Computed values

1. a-InGaZnO₄ model prepared by cooling at 3 K/ps, Ga atom (bonded to 4 O; 3.23 Å from the defect) at interstitial H (charge -1; as H on metal; nearest metals In at 1.8 Å, Zn at 2.5 Å, Ga at 2.9 Å, In at 3.1 Å and Ga at 3.1 Å): r2SCAN (remark: not checked against measurements; a learned potential made the glass; usually not the lowest form at this charge; includes a lasting rearrangement of the glass; without the cell's charged background, about 0.2 eV higher per unit of positive charge; with the core hole its sign may differ) initial-state Ga 1s binding-energy shift (relative to its element's mean in the defect-free film) 0.02 eV, initial-state Ga 1s binding-energy shift (relative to the same atom without the defect) -0.04 eV
2. C [Fd-3m], Ge on C's site next to S on C's site, charge -1, spin 1/2, about Cs symmetry, nucleus: C with 4 C at 1.50 to 1.58 Å, 1.5 Å from the atom with the most spin: r²SCAN on HSE06 geometries net spin on the atom (in its Voronoi cell) 0.007 electrons
3. clean Ge(111)-2×2 with adatoms, reaction GeH3Cl(g) → GeH3* + Cl* (dissociative adsorption; GeH3 goes to the Ge rest atom and Cl to the Ge adatom) at an adatom and the nearest rest atom (bare Ge and bare Ge), 1.66 nm² cell: RPBE//r²SCAN+rVV10 (remark: r2SCAN+rVV10 missed its lab check on barriers) activation barrier (from the adsorbed state) 0.24 eV, transition-state energy (relative to the separated reactants) 0.43 eV, reverse barrier 1.17 eV, overall barrier (largest rise from any state to a later one) 0.43 eV
4. hydroxylated m-HfO₂(1̄11) slab carrying 2.3 terminal OH and 2.3 bridging OH groups per square nanometre, reaction O-H* + AlHMe2 → O-AlMe2* + H2 (first ligand exchange), in-plane supercell area of 1.31 nm²: HSE06-D3(BJ)//r²SCAN+rVV10 computed gap of the thin slab with its surface states (before the step) 5.93 eV, highest occupied level of the slab (before the step, relative to vacuum) -7.75 eV, lowest unoccupied level of the slab (before the step, relative to vacuum) -1.82 eV, computed gap of the thin slab with its surface states (after the step, with any gaseous product gone) 5.33 eV, highest occupied level of the slab (after the step, with any gaseous product gone, relative to vacuum) -7.17 eV, lowest unoccupied level of the slab (after the step, with any gaseous product gone, relative to vacuum) -1.83 eV
5. reaction AlH2(acac)* → AlH(acac)* + H* on Al-terminated NiAl(100), acac: acetylacetonate: optB88-vdW//rev-vdW-DF2 (remark: this method puts whole depositions too far uphill; a bond is so stretched that an adsorbate may be little more than its pieces) reaction energy (each species adsorbed separately) -0.01 eV
6. aqueous cleavage of the Si-H bond of SiF₃-H by OH⁻ with N(CH₃)₄⁺, 3 extra explicit H2O, [preassociated etchant] = 1 M, associative mechanism: ωB97M-V/C-PCM//B3LYP-D4 (remark: this method missed its lab check; in ωB97M-V/SMD it lies below a neighboring minimum, so is no barrier from that side) Gibbs energy of the second transition state relative to the separated reactants (Si-O forms, 25 °C) -57.7 kJ/mol
7. H_i near a-Al₂O₃ on β-Ga₂O₃(2̄01), 0.2 Å into the β-Ga2O3 from interface 1, bonded to 1 O at charge +1, bonded to 3 Al at charge -1: TASK (remark: one site in one model; shallow levels aren't counted; includes a wider rearrangement of the stack) stable charge with the Fermi level at the VBM of β-Ga2O3 1 e, stable charge with the Fermi level at the CBM of β-Ga2O3 -1 e
8. β-Si₃N₄(101̄0) with 4.5 NH₂ and 4.5 NH per nm², after replacing 4.5 NH₂ per nm² by F, reaction NH2(surface) + HF(g) → F(surface) + NH3(g), surface area of 1.32 nm² per cell: r²SCAN+rVV10 (remark: not checked against measurements) mean reaction energy (from zero up to this coverage) -1.03 eV, mean reaction energy (from 3.0 per nm² up to this coverage) -0.92 eV
9. ordered In₀.₂₅Al₀.₇₅As [#215], nitrogen at an interstitial site (Nᵢ), ordered alloy, chemical potentials referenced to the elemental phases: r²SCAN with HSE06 band edges (remark: a lower state may be missing; not checked against measurements) formation energy with Fermi level in mid gap 1.91 eV, most stable charge with Fermi level in mid gap -1 e
10. aluminum nitride, carbon–carbon complex (C_N–C_N), charge +1, spin 1/2, about Cs symmetry, nucleus: N with 4 Al at 1.86 to 1.90 Å, 3.16 Å from the atom with the most spin, mean of 2 alike: r²SCAN on HSE06 geometries (remark: this charge is never the stable one) quadrupole coupling eQVzz/h of ¹⁴N -0.33 MHz, net spin on the atom (in its Voronoi cell) 0.025 electrons
11. unpassivated GaAs(110) surface, reaction Ti(NMe2)4 → Ti(NMe2)3* + NMe2* (dissociative adsorption), A = 1.35 nm² per surface cell: r²SCAN+rVV10 (remark: this method missed its lab check on barriers; a higher saddle may lie on the way; the saddle covers only a later part of the step; the saddle may be that of another motion) activation barrier (from the adsorbed state) 0.71 eV, transition-state energy (relative to the separated reactants) -0.89 eV, overall barrier (largest rise from any state to a later one) 0.71 eV
12. amorphous In-Zn mixed oxide with a molar In-to-Zn ratio of 1:1, In atom (neighbours O at 2.12, 2.25, 2.26, 2.30 and 2.33 Å; H at 1.79 Å; nearest metal In at 3.15 Å; 1.79 Å from the defect) at interstitial H (charge -1; as H on metal; nearest metals In at 1.8 Å, Zn at 2.6 Å, In at 3.1 Å, Zn at 3.1 Å and Zn at 3.1 Å): LAK ΔSCF on r²SCAN geometries (remark: not checked against measurements; a learned potential made the glass; usually not the lowest form at this charge; without the cell's charged background, about 0.2 eV higher per unit of positive charge) core-level In 3d binding-energy shift (relative to its element's mean in the defect-free film) -0.39 eV
13. α-quartz SiO₂(0001) with 9.7 geminal silanol groups per nm², after substitution of Cl for OH at 0.7 per nm², recoil ejection of SiCl(OH) from the surface, outward normal recoil of the entire SiCl(OH) group, E = 21.83 eV (2 Si-O bonds to the substrate, Si depth 1.60 Å from the topmost atom), 1.44 nm² lateral cell, 0 K, 1 trajectory, ejected fragment = kicked atoms + ligands carried along − any that split off: r²SCAN molecular dynamics magnetic moment within the departing fragment's atomic spheres (at 91.42 fs) 0.26 μB
14. RuHCl₃ + SiH₄ → RuH₂Cl₂ + SiH₃Cl (gas-phase ligand exchange): CCSD(T)//ωB97X-D3(BJ) (remark: not checked against measurements; a ground state's spin is unsure) reaction enthalpy at 298 K -82.8 kJ/mol
15. La atom inserted into amorphous Ti₄₇N₃₃O₂₀, geometry-optimized from the largest cavities, site average: PBEsol on r²SCAN geometries (remark: the same calculation in r2SCAN missed its lab check; a learned potential made the glass; other atoms move most in some hops; the glass settled further at some sites; single hops understate the barrier to diffusion) barrier of the easiest single hop 1.68 eV, solution energy at the easiest hop's saddle (against bulk La) 0.24 eV
16. O interstitial near the amorphous ZrO₂/amorphous SiO₂ interface, depth of 0.8 Å in amorphous ZrO₂ from interface 1, 2 O neighbor(s) in charge state +2, 3 Zr neighbor(s) in charge state -2: HSE06 (remark: one site in one model; the defect moves or rebonds away from this site; not converged with the cell's size; its depth differs with its charge; this method missed its lab check) effective correlation energy U (charge +1) -0.49 eV, effective correlation energy U (charge 0) 1.17 eV, effective correlation energy U (charge -1) -1.09 eV
17. amorphous Ga-Zn mixed oxide with a molar Ga-to-Zn ratio of 1:2, Ga atom (bonded to 5 O; 2.47 Å from the defect) at interstitial H (charge +1; as a hydroxyl; nearest metals Ga at 2.5 Å, Zn at 2.6 Å, Zn at 2.7 Å, Ga at 2.8 Å and Zn at 3.0 Å): HSE06 on r²SCAN geometries (remark: such values missed their lab check; a learned potential made the glass; includes a lasting rearrangement of the glass; the sign means little, as η is near 1) quadrupole coupling C_Q of ⁷¹Ga 10.9 MHz
18. cubic Sc2O3 [Ia-3], vacancy of Sc, on the Sc site with 6 O neighbours at a mean 2.12 Å, net spin 1 μB at charge -2 and 0 μB at charge -3: HSE06 (remark: one charge is never the lowest (negative U); the carrier changes its orbital on the way; such barriers missed their lab check, and real ones can be far lower) classical capture barrier from the configuration-coordinate curves (electron capture at charge -2) 1.57 eV, Marcus capture barrier (electron capture at charge -2) 1.95 eV, Marcus capture barrier (hole capture at charge -3) 0.02 eV
19. amorphous indium gallium zinc oxide with an atomic ratio of In:Ga:Zn = 2:1:2, O atom (bonded to 2 In and 1 Zn; 3.43 Å from the defect) at an O vacancy with one H 3.5 Å away (charge -1; as H on metal; the missing O was bonded to 2 In and 1 Zn; the metals nearest to the vacant site are In at 1.6 Å, Zn at 1.7 Å, Zn at 1.8 Å, In at 3.6 Å and Zn at 4.0 Å): r2SCAN (remark: not checked against measurements; a learned potential made the glass; metals trap two of the electrons, and in HSE06 such forms are almost never as stable as charge +1; without the cell's charged background, about 0.2 eV higher per unit of positive charge; with the core hole its sign may differ) initial-state O 1s binding-energy shift (relative to its element's mean in the defect-free film) -0.72 eV, initial-state O 1s binding-energy shift (relative to the same atom without the defect) -0.25 eV
20. HCO(ads) → CH(ads) + O(ads) on RuAl(110) with mixed Al/Ru termination: harmonic transition-state theory on rev-vdW-DF2 (remark: this method missed its lab check on barriers) log10 of the forward rate constant in s⁻¹ (200 °C) 7.9, log10 of the forward rate constant in s⁻¹ (300 °C) 8.8, log10 of the forward rate constant in s⁻¹ (400 °C) 9.5, log10 of the backward rate constant in s⁻¹ (300 °C, per site at unit coverages) 0.8
21. alpha-Al2O3 [R-3c], interstitial Cu, charge +2, 1 unpaired electron, no free-carrier scattering, 1e20 defects/cm³: r²SCAN + T-matrix and Boltzmann transport (remark: this method missed its lab check on dopants that give free carriers; the defect's scattering is probably a little low; leaves out scattering by the defect's spin or reorientation) mean phonon-defect scattering rate (2 THz) 36 ns⁻¹, mean phonon-defect scattering rate (3 THz) 350 ns⁻¹, mean phonon-defect scattering rate (4 THz) 210 ns⁻¹, mean phonon-defect scattering rate (6 THz) 220 ns⁻¹, mean phonon-defect scattering rate (8 THz) 200 ns⁻¹, mean phonon-defect scattering rate (12 THz) 190 ns⁻¹
22. gaseous IrF3Cl, name: chlorotrifluoroiridium: G0W0@ωB97X-D3(BJ)//ωB97X-D3(BJ) (remark: not checked against measurements) binding energy of occupied level 13 (counted from the highest, with levels of like energy grouped) 15.1 eV, binding energy of occupied level 14 (counted from the highest, with levels of like energy grouped) 15.4 eV, binding energy of occupied level 15 (counted from the highest, with levels of like energy grouped) 16.0 eV, binding energy of occupied level 16 (counted from the highest, with levels of like energy grouped) 16.1 eV, binding energy of occupied level 17 (counted from the highest, with levels of like energy grouped) 16.8 eV, binding energy of occupied level 18 (counted from the highest, with levels of like energy grouped) 17.3 eV
23. gas-phase dissociative electron attachment e⁻ + WCl5(thf) → WCl4(thf)⁻ + Cl, thf: tetrahydrofuran: ωB97M-V//ωB97X-D3(BJ) (remark: not checked against measurements; far from the other functionals) thermochemical threshold energy at 0 K 0.64 eV
24. an extra Y atom in phosphosilicate glass with one P to eight Si, charge +1, mean over cells' lowest sites: r2SCAN (remark: the glass is a bond-switching model) Bader charge of Y 2.30 e, net spin moment 0.0 μB
25. GaN(101̄0) surface with every topmost Ga capped by one NH₂ and every topmost N by one H, surface N atom (bonded to 2 H and Ga, and to Ga of the adsorbate; donating 2 H bonds to N; level with the adsorbate-free surface's top heavy atom) beside the adsorbed product of the step N-GaMe2* + NH3 → N-GaMe(NH2)* + CH4 (earlier: GaMe3 binds at N-H and loses Me as CH4), coverage = 1.01/nm2: r²SCAN+rVV10 (remark: the product may have lower forms) bond length N-H 1.02 Å, bond length N-Ga 1.93 Å, bond length N-Ga (to the adsorbate) 1.99 Å, shortest hydrogen-bond length from H to its acceptor (donated to N) 2.16 Å
26. Sn-doped SrHfO₃ perovskite (2 Sn replacing Hf per 8 f.u.), one special quasirandom structure relaxed to zero stress, space group P21/m, pseudocubic a ≤ b ≤ c: PBEsol on r²SCAN+rVV10 geometries (remark: not checked against measurements) mean Born effective charge of Hf along a 5.71 e, mean Born effective charge of Hf along b 5.63 e, mean Born effective charge of Hf along c 5.60 e, mean Born effective charge of O along a -2.62 e, mean Born effective charge of O along b -2.62 e, mean Born effective charge of O along c -2.62 e
27. amorphous Ga-Zn mixed oxide with a molar Ga-to-Zn ratio of 1:5, O atom (bonded to 1 Ga and 2 Zn; 3.53 Å from the defect) at an O vacancy with one H 2.5 Å away (charge -1; as H on metal; the missing O was bonded to 1 Ga and 3 Zn; the metals nearest to the vacant site are Ga at 1.6 Å, Zn at 1.6 Å, Zn at 1.7 Å, Zn at 2.5 Å and Ga at 3.2 Å): LAK on r²SCAN geometries (remark: such values missed their lab check; a learned potential made the glass; metals trap two of the electrons, and in HSE06 such forms are almost never as stable as charge +1) quadrupole coupling C_Q of ¹⁷O 3.40 MHz
28. pristine Ir(111), ordered monolayer of the alcohol C4H10O (R-OH → RO* + ½ H2, R = butyl), 3.93 × 10¹⁴ molecules/cm², 1 per cell: rev-vdW-DF2 (remark: this kind of calculation missed its lab check; such tilts were far too large) tilt of the tails from the surface normal 60 degrees
29. A-type lanthanum oxide, nickel dopant on a lanthanum site (Ni_La), charge +1, spin 2, about Cs symmetry, nucleus: O with 5 La at 2.67 to 2.81 Å and 4 O at 2.96 to 3.03 Å, 3.34 Å from the atom with the most spin: r²SCAN on HSE06 geometries (remark: a lower, rearranged state exists; in a test radical the isotropic part was over 25% off the all-electron value) isotropic ¹⁷O hyperfine coupling a -20.5 MHz, axial ¹⁷O hyperfine coupling b (A∥ = a + 2b) -27.3 MHz
30. Ge monomer on Ag(111): transition-state theory on r²SCAN+rVV10 (remark: this method missed its lab check on barriers; only a scale, as the barrier is under 3 kT) rate per path of hopping in the easiest direction (100 °C) 1.7e+11 s⁻¹, rate per path of hopping in the easiest direction (250 °C) 3.4e+11 s⁻¹, rate per path of hopping in the easiest direction (400 °C) 5e+11 s⁻¹
31. In₂O₃ in the amorphous phase, O atom (bonded to 3 In; 1.78 Å from the defect) at interstitial H (charge +1; as a hydroxyl; nearest metals In at 2.4 Å, In at 2.7 Å, In at 2.8 Å, In at 2.9 Å and In at 3.7 Å): LAK on r²SCAN geometries (remark: such values missed their lab check; a learned potential made the glass; the sign means little, as η is near 1) quadrupole coupling C_Q of ¹⁷O 3.16 MHz
32. amorphous indium gallium zinc oxide with an atomic ratio of In:Ga:Zn = 1:3:6, O atom (neighbours Ga at 1.86 Å (which has 4 O), Zn at 2.02 Å (4 O), Zn at 2.03 Å (4 O), Zn at 2.11 Å (4 O)), quenched structure 8, no defects, broadening of 1 eV, energy axis shifted so the ZnO peak matches experiment: LAK with a full core hole on r²SCAN geometries (remark: such values missed their lab check; a learned potential made the glass) onset of the O K-edge absorption (where the cross-section reaches 0.25 Mb) 532.65 eV, centroid of the O K-edge absorption (over 528 to 548 eV) 538.53 eV, peak energy of the O K-edge absorption (1st of 3 peaks) 534.7 eV, peak energy of the O K-edge absorption (2nd of 3 peaks) 536.7 eV, peak energy of the O K-edge absorption (3rd of 3 peaks) 545.3 eV